## extra Cl atom at an interstitial site near the amorphous SiO2/amorphous InGaZnO4 interface, 0.1 Å into the amorphous InGaZnO4 from interface 2, bonded to 1 O at charge +1, bonded to 1 In + 1 Si at charge -1
HISS results
remark: one site in one model; shallow levels aren't counted
q(EF = E_VBM), a-InGaZnO4: 1 e
equilibrium charge state at EF = EC in a-InGaZnO4: -1 e